First-principles data

When the reaction O-H* + O-GeH3* → (O)2GeH2* + H2 (later ligand exchange; following O-H* + Ge2H6 → O-GeH3* + GeH4; the grafted Ge is bonded to one O of the surface; GeH3 = germyl) on amorphous SiO2 with 4.1 OH/nm² (1.45 nm² supercell) is calculated with r2SCAN+rVV10 (remark: one patch of a glass that a learned potential made), the zero-point correction to the activation barrier is -0.08 eV.
We ran PBEsol ΔSCF on r2SCAN+rVV10 geometries on an F atom (bonded to C; F-C 1.31 Å; one of 2 alike) of intact adsorbed hexafluoroacetylacetone (enol) on F-terminated monoclinic HfO2(001) (7.6 bridging F/nm²) (surface coverage 0.95 nm⁻²) (remark: not checked against measurements; one of several forms of this termination; the surface is metastable, as it has a lower form; at best metastable, as a reacted form is lower) and found that its ΔEB(F 1s) vs. F bonded to C in gas-phase Hhfac, mean of 3 alike atoms is -0.30 eV.
We ran rev-vdW-DF2 on C2H2 adsorbed on Al-terminated NiAl(100) (remark: this method missed its lab check) and found that its adsorbate binding energy (negative = attractive) is -3.11 eV and its energy of formation from CH4(g) and H2(g) is 1.40 eV.
When an unsupported 4-cation-layer (011) slab cleaved from ferroelectric o-ZrO2 (Pca21) (P ∥ c, 3 H2O(ads) per face and 1 H⁺ transferred (+ face → − face) per 38 Å² cell) is calculated with r2SCAN+rVV10 (remark: not checked against measurements), the interlayer relaxation between cation layers 1 and 2 relative to the bulk (numbered from the positive polar surface) is -8.3 % and the interlayer relaxation between cation layers 2 and 3 relative to the bulk (numbered from the positive polar surface) is 2.9 %.
We ran HSE06 on a vacancy on the C site near the interface of SiO2 on the polar faces of 4H-polytype SiC, model 3 (z = 0.7 Å on the 4H-SiC side of interface 2 (C-face (000-1) 4H-SiC against SiO2), bonded to 4 Si atoms) (remark: one site in one model; the defect moves or rebonds away from this site) and found that its net spin polarization N↑ − N↓ in charge state +2 is 0.00 μB and its shortest distance between Si atoms on opposite sides of the vacancy, charge state +2 is 3.07 Å.
We ran r2SCAN+rVV10//rev-vdW-DF2 on the reaction 13 Al(CH3CH(CH2)CH3)3(g) + 3 TiI4(g) → Ti3Al(s) + 12 Al(CH3CH(CH2)CH3)2I(g) + 15/2 CH3CH(CH3)CH3(g) + 15/2 CH3C(CH2)CH3(g) (remark: this method missed its lab check, putting depositions too far uphill) and found that its ΔE_rxn (electronic) is -0.58 eV, its Gibbs free energy of reaction at 200 °C and 1 bar partial pressure of each gas is -9.53 eV, its Gibbs free energy of reaction at 300 °C and 1 bar partial pressure of each gas is -11.31 eV and its Gibbs free energy of reaction at 400 °C and 1 bar partial pressure of each gas is -13.08 eV.
We ran optB88-vdW//rev-vdW-DF2 on the reaction SiHCl3* → SiCl3* + H* on Si-terminated NiSi2(111) precovered with 5.2 CH2CHCH2 per nm² (1.15 nm² cell) (remark: the same calculation in rev-vdW-DF2 missed its lab check on clean surfaces' barriers; the surface itself rearranges; the layer has a lower arrangement that the search missed; the search may have missed a lower arrangement of the layer; no saddle was found on the path) and found that its peak energy of the proposed reaction pathway with respect to the adsorbed reactant is 0.92 eV.
We ran r2SCAN with HSE06 band edges on Pt on Ta's site in B-Ta2O5 (C2/c) (in the growth that favours it most, with chemical potentials relative to the elements of 0 eV for Pt and -8.07 eV for Ta) (remark: not checked against measurements) and found that its formation energy in the -4 charge state with the Fermi level at the valence band maximum is 15.59 eV.
When the reaction SiH3N(CH3)2* → SiH2N(CH3)2* + H* on Si-terminated PtSi(011) (axes b < a < c) precovered with 3.8 N(CH3)2 per nm² (supercell area of 1.58 nm²) is calculated with optB88-vdW//rev-vdW-DF2 (remark: the same calculation in rev-vdW-DF2 missed its lab check on clean surfaces' barriers; any barrier to entering the layer is left out), the ETS − E(gas-phase reactant) is -0.12 eV.
We ran r2SCAN on W solute atom in the Σ7 (321)/[-111] symmetric tilt GB in face-centred cubic Cu (substitutional at the most open Cu site, one solute per 0.96 nm²) (remark: this method missed its lab check) and found that its segregation energy relative to a substitutional site in bulk Cu (negative = favorable segregation) is -0.53 eV.
When the gas-phase dissociation TaF5(NCMe)⁻ → TaF4(NCMe)⁻ (rearranged) + F (NCMe: acetonitrile) is calculated with ωB97M-V//ωB97X-D3(BJ) (remark: not checked against measurements; the ion may have a lower form), the ΔE_diss(0 K) is 4.41 eV.
When CH3NCH2 adsorbate on D0₂₃-type ZrAl3(110), Al termination is calculated with detailed balance with unit sticking on RPBE//rev-vdW-DF2 (remark: the same calculation in rev-vdW-DF2 missed its lab check on binding energies), the log10 of the thermal desorption rate constant k_des in s⁻¹ at 200 °C is 11.6, the log10 of the thermal desorption rate constant k_des in s⁻¹ at 300 °C is 12.7 and the log10 of the thermal desorption rate constant k_des in s⁻¹ at 400 °C is 13.4.
We ran HSE06 ΔSCF on r2SCAN+rVV10 geometries on a C atom (in C3H9Si; bonded to 3 H and Si; C-Si 1.88 Å) of reacted SiMe3Cl (split into C3H9Si (on N) and Cl (on Si)) on pristine β-Si3N4(10-10) (surface coverage 0.76 nm⁻²) (remark: not checked against measurements; other products may be lower) and found that its core-level shift (CLS) of C 1s relative to the C atom with 3 H and one Si as nearest neighbors in the free Me3SiCl molecule is -0.59 eV.
We ran ωB97M-V/SMD//B3LYP-D4 on the first intermediate in the aqueous cleavage of the In-O bond of In(OH)2(H2O)-OIn(OH)2(H2O) (a cluster model of In2O3) by acetic acid (3 further explicit waters, etchant at 1 mol/L, a path on which the metal first binds the new group; at this point: with the bond whole and a new group other than water on the metal) and found that its In-O Wiberg bond order (bond to the leaving group) is 0.35, its partial charge on the central In from IAO population analysis is 1.55 e and its intrinsic atomic orbital (IAO) charge of the departing oxygen is -0.90 e.
When Cl at a subsurface interstitial site of Sc-terminated ScSi(010) (c < a < b setting, Cl coverage 1.7 nm⁻², lowest-energy site at depth 2.15–4.3 Å) is calculated with rev-vdW-DF2 (remark: metastable, as a structure with a displaced host atom lies over 1 eV lower), the maximum host-atom displacement is 0.30 Å and the host deformation energy is 1.31 eV.
We ran harmonic transition-state theory on r2SCAN+rVV10//rev-vdW-DF2 on the reaction Rh(EtCp)(cod)* + O* → Rh(cyclo[CH2CH2CHCHCH2CHCHCH])(EtCp)* + OH* on Rh(100) (cod: 1,5-cyclooctadiene) (remark: the same calculation in rev-vdW-DF2 missed its lab check on barriers; a bond is so stretched that an adsorbate may be little more than its pieces; a lower path, on which other bonds change too, may exist) and found that its common logarithm of the rate constant of the back reaction in s⁻¹ per site, at 300 °C and unit coverages is -20.0.
When an unsupported 0.68-nm-thick nanosheet with (111) faces, made of platinum (Pt) (#225) (slab of 3 atomic layers, ordered Cl adlayer (7.5 atoms/nm²) on the top surface, 300 K, transport along [10-1]) is calculated with PBEsol + non-self-consistent spin-orbit coupling (remark: not checked against measurements; the adsorbed atoms are so close that they probably repel and overlap), the width-normalised ballistic conductance for a chemical potential shift of -0.2 eV is 11.7 G₀/nm, the width-normalised ballistic conductance for a chemical potential shift of -0.1 eV is 11.3 G₀/nm, the width-normalised ballistic conductance for a chemical potential shift of +0.1 eV is 11.1 G₀/nm and the width-normalised ballistic conductance for a chemical potential shift of +0.2 eV is 10.9 G₀/nm.
We ran HSE06 at r2SCAN's lattice on the (F_O + H_i) complex in wurtzite beryllium monoxide (charge state 0, Cs symmetry) and found that its average distance between the defect H atom and 2 neighboring Be atoms is 1.383 Å and its average distance between the defect F atom and 2 neighboring Be atoms is 1.558 Å.
We ran HSE06 on Pd on Sc's site in cubic Sc2O3 (Ia-3) (on the 8a site with 6 O neighbours at a mean 2.12 Å) and found that its Pd–O nearest-neighbour bond length for charge -2 is 2.29 Å, its off-center displacement of Pd (charge state -2) is 0.00 Å, its Pd–O nearest-neighbour bond length for charge -3 is 2.10 Å and its off-center displacement of Pd (charge state -3) is 1.09 Å.
We ran rev-vdW-DF2 on the reaction SiH2Cl2* → SiHCl2* + H* on Si-terminated MnP-type RhSi(011) (axes b < a < c) precovered with 10.1 F per nm² (1.58 nm² cell) (remark: this method missed its lab check on clean surfaces' barriers; the layer has a lower arrangement that the search missed; the surface itself rearranges; counts from the reactant's rearranged layer; may include a further rebuilding of the surface; any barrier to entering the layer is left out) and found that its ETS − E(gas-phase reactant) is -0.32 eV.
When the (F_N + Sc_Ga) complex in alpha-gallium mononitride (overall spin moment 0 μB when the defect charge is +2, 1 μB when it is +1) is calculated with HSE06 + one-dimensional multiphonon theory (remark: one charge is never the lowest (negative U); one vibration describes it poorly; from an extrapolated curve; such values missed their lab check badly, and real capture can be far faster), the direct MPE electron capture cross section at 300 K (initial charge +2) is 1.1e-14 cm², the direct MPE electron capture cross section at 150 K (initial charge +2) is 5.4e-16 cm², the direct MPE electron capture cross section at 450 K (initial charge +2) is 3.7e-14 cm², the electron capture coefficient Cn at 300 K by direct multiphonon capture, initial charge state +2 is 3e-07 cm³/s and the Ea of the electron capture cross section around 300 K, defect initially in charge state +2 is 0.09 eV.
When the point defect Gd_Ga in GaAl7N8 (#8) (chemically ordered alloy) is calculated with HSE06, the 300 K emission peak width (FWHM) for capture of a CBM electron by the +1 charge state is 0.58 eV.
When a surface O atom (bonded to H and Zn, and to Zn of the adsorbate; donating an H bond to O; 0.6 Å above the adsorbate-free surface's top heavy atom) beside intact adsorbed ZnEt2 on ZnO(0001) (wurtzite, hydroxylated, 5.6 bridging OH/nm²) (surface coverage 0.92 nm⁻²) is calculated with r2SCAN ΔSCF on r2SCAN+rVV10 geometries (remark: its lab check passed, but had no case like this; the slab has an unscreened polarization field; the slab's own field lowers the top's lines by roughly 0.2 eV against the substrate's; at best metastable, as a reacted form is lower; a bond of the surface opens), the O 1s core-level binding energy (CLBE, from the surface's pre-adsorption vacuum level, aligned to one measured peak) is 533.86 eV, the O 1s CLS relative to the substrate component is 0.58 eV and the initial-state contribution to the O 1s core-level shift relative to the substrate peak is -0.30 eV.
When Pd at the (11-22)[1-100] symmetric tilt grain boundary in hcp Ru (one solute atom per 0.95 nm²) is calculated with r2SCAN (remark: this method missed its lab check), the segregation energy at the preferred site with respect to the substitutional position in bulk Ru (negative = exothermic) is -0.25 eV.